compound  case  functional  remark  ⁸⁷Sr quadrupole coupling e²Qq/h [MHz]  ∫(ρ↑ − ρ↓) dV over the atom's Voronoi cell [electrons]
tetragonal TiSrO3  vacancy on the Ti sublattice, charge -3, spin 1/2, about C1 symmetry, nucleus: Sr with 12 O at 2.44 to 2.97 Å, 2.44 Å from the atom with the most spin, mean of 2 alike  r2SCAN on HSE06 geometries  this charge is never the stable one; some of the distortion may be the host's own  -32.5  -0.004